| formula | space group | theory | result |
|---|---|---|---|
| GaZn6AuBa2 | C2/m, No. 12 | r²SCAN | states at the Fermi level per eV per atom of its element (Ba 5d) 0.69; states at the Fermi level per eV per atom of its element (Au 5d) 0.065; states at the Fermi level per eV per atom of its element (Zn 3d) 0.007; states at the Fermi level per eV per atom of its element (Ga 4s) 0.025; states at the Fermi level per eV per atom of its element (Ga 4p) 0.44 |
| IrNi3Cr | P21/m, No. 11 | r²SCAN | states at the Fermi level per eV per atom of its element (Cr 3d) 0.77; states at the Fermi level per eV per atom of its element (Ni 3d) 1.13; states at the Fermi level per eV per atom of its element (Ir 5d) 1.03 |
| VTaSi | P4/nmm, No. 129 | r²SCAN | states at the Fermi level per eV per atom of its element (Ta 5d) 0.64; states at the Fermi level per eV per atom of its element (V 3d) 0.71; states at the Fermi level per eV per atom of its element (Si 3p) 0.069 |
| GaZn2RhSc4 | R-3m, No. 166 | r²SCAN | states at the Fermi level per eV per atom of its element (Sc 3d) 0.74; states at the Fermi level per eV per atom of its element (Rh 4d) 0.24; states at the Fermi level per eV per atom of its element (Zn 3d) 0.016; states at the Fermi level per eV per atom of its element (Ga 4s) 0.010; states at the Fermi level per eV per atom of its element (Ga 4p) 0.28 |
| CrAg3F7 | Cm, No. 8 | r²SCAN+U | states at the Fermi level per eV per atom of its element (Ag 4d) 0.29; states at the Fermi level per eV per atom of its element (Cr 3d) 0.15; states at the Fermi level per eV per atom of its element (F 2p) 0.069 |
| Pd3Ba4Si | Pmm2, No. 25 | r²SCAN | states at the Fermi level per eV per atom of its element (Ba 5d) 0.40; states at the Fermi level per eV per atom of its element (Pd 4d) 0.18; states at the Fermi level per eV per atom of its element (Si 3p) 1.05 |
| RhLa2 | Pnma, No. 62 | r²SCAN | states at the Fermi level per eV per atom of its element (La 5d) 0.80; states at the Fermi level per eV per atom of its element (La 4f) 0.084; states at the Fermi level per eV per atom of its element (Rh 4d) 0.22 |
| Mn2C | P-31m, No. 162 | r²SCAN | states at the Fermi level per eV per atom of its element (Mn 3d) 0.72; states at the Fermi level per eV per atom of its element (C 2p) 0.14 |
| Zn4VTi5 | P4/mmm, No. 123 | r²SCAN | states at the Fermi level per eV per atom of its element (Ti 3d) 0.61; states at the Fermi level per eV per atom of its element (V 3d) 0.67; states at the Fermi level per eV per atom of its element (Zn 3d) 0.007 |
| La2NiCu5 | Cmcm | r²SCAN | states at the Fermi level per eV per atom of its element (La 5d) 0.85; states at the Fermi level per eV per atom of its element (La 4f) 0.095; states at the Fermi level per eV per atom of its element (Ni 3d) 0.42; states at the Fermi level per eV per atom of its element (Cu 3d) 0.080 |
| Ni9Cr2As | P-1, No. 2 | r²SCAN | states at the Fermi level per eV per atom of its element (Cr 3d) 1.06; states at the Fermi level per eV per atom of its element (Ni 3d) 1.08; states at the Fermi level per eV per atom of its element (As 4s) 0.085; states at the Fermi level per eV per atom of its element (As 4p) 0.23 |
| IrNiHf2 | P21/m, No. 11 | r²SCAN | states at the Fermi level per eV per atom of its element (Hf 5d) 0.73; states at the Fermi level per eV per atom of its element (Ni 3d) 0.29; states at the Fermi level per eV per atom of its element (Ir 5d) 0.21 |
| ScCo4Zn8 | I4/mmm | r²SCAN | states at the Fermi level per eV per atom of its element (Sc 3d) 1.12; states at the Fermi level per eV per atom of its element (Co 3d) 0.50; states at the Fermi level per eV per atom of its element (Zn 3d) 0.010 |
| TiTa4B6 | Cmmm | r²SCAN | states at the Fermi level per eV per atom of its element (Ti 3d) 0.41; states at the Fermi level per eV per atom of its element (Ta 5d) 0.32; states at the Fermi level per eV per atom of its element (B 2p) 0.045 |
| Cu2Bi2LaO4Te2 | I4/mmm, No. 139 | r²SCAN+rVV10 | states at the Fermi level per eV per atom of its element (Te 5s) 0.016; states at the Fermi level per eV per atom of its element (Te 5p) 0.57 |
| monoclinic vanadium ditelluride | C2/m, No. 12 | r²SCAN+rVV10 | states at the Fermi level per eV per atom of its element (V 3d) 0.96; states at the Fermi level per eV per atom of its element (Te 5s) 0.009; states at the Fermi level per eV per atom of its element (Te 5p) 0.29 |